methylated amorphous SiO2 (a model of SiOCH), with 2.8 Si-CH3 and 1.4 OH per nm², reaction C-H* + RuO4 → C-(RuO4·H)* at a full inhibitor layer of methanesulfonic acid (bound by MeSO3H + OH* → CH3SO3* + H2O; 0.7 per nm²), 1.45 nm² cell, gas at 10 Pa
functional: transition-state theory on optB88-vdW//r2SCAN+rVV10
remark: not checked against measurements; one patch of a glass that a learned potential made; the slab may have a lower form; with estimated vibrations
Ea(from adsorbed state, 250 °C) in the Arrhenius rate law: 1.24 eV
log10 of the rate constant from the adsorbed state in s⁻¹ at 250 °C: -0.3
log10(k_rev/s⁻¹) at 250 °C: 1.7
log10 of the forward turnover frequency in s⁻¹ at 250 °C, neglecting the reverse reaction: -6.6

bare tungsten(110), reaction Hf(MeCp)2Me(OMe) → C14H19HfO* + H* (by C-H scission; Hf(MeCp)2Me(OMe) = methoxo(methyl)bis(methylcyclopentadienyl)hafnium) at a full inhibitor layer of butanal (bound by butanal → C4H7O* + ½ H2; 4.0 per nm²), surface cell area 1.48 nm², p = 10 Pa
functional: transition-state theory on optB88-vdW//r2SCAN+rVV10
remark: not checked against measurements; with estimated vibrations
Ea(from adsorbed state, 250 °C) in the Arrhenius rate law: 1.76 eV
log10 of the rate constant from the adsorbed state in s⁻¹ at 250 °C: -6.3
decadic logarithm of the reaction probability per incident molecule at 250 °C: -17.0

non-crystalline Si3N4 with 4.3 surface NH2 and 4.3 surface NH per square nanometer, reaction N-H* + Hf(MeCp)2Me2 → N-Hf(MeCp)2Me* + CH4 (Hf(MeCp)2Me2 = dimethylbis(methylcyclopentadienyl)hafnium), surface cell area 2.33 nm², p = 10 Pa
functional: transition-state theory on ωB97M-V//r2SCAN+rVV10
remark: r2SCAN+rVV10 missed its lab check on sticking probabilities; its edge-sharing tetrahedra may be unusually reactive; one patch of a glass that a learned potential made; the slab has a lower form
Ea(from adsorbed state, 250 °C) in the Arrhenius rate law: 1.11 eV
log10 of the rate constant from the adsorbed state in s⁻¹ at 250 °C: 0.0
log10(k_rev/s⁻¹) at 250 °C: -13.7
decadic logarithm of the reaction probability per incident molecule at 250 °C: -9.5

bare ruthenium(0001), reaction AlMe3 → C3H8Al* + H* (by C-H scission; AlMe3 = trimethylaluminium) at a full inhibitor layer of aniline (bound by aniline → C6H6N* + ½ H2; 1.9 per nm²), surface cell area 1.57 nm², p = 10 Pa
functional: transition-state theory on r2SCAN+rVV10
remark: not checked against measurements; an unconfirmed saddle; other bonds change too; with estimated vibrations
Ea(from adsorbed state, 250 °C) in the Arrhenius rate law: 0.28 eV
log10 of the attempt frequency for reaction from the adsorbed state in s⁻¹ at 250 °C: 13.1
log10 of the rate constant from the adsorbed state in s⁻¹ at 250 °C: 10.4
log10(k_rev/s⁻¹) at 250 °C: 6.4
decadic logarithm of the reaction probability per incident molecule at 250 °C: 0.0